DFT results

We ran DFT (PBE) on wurtzite SiGe and found that its energy relative to the Pm structure is 20.64 meV/atom.
When Na2TaNbO6 [Pmm2] is calculated with MACE-MPA-0 (machine-learned potential), the energy relative to the Pm structure is 0.01 meV/atom.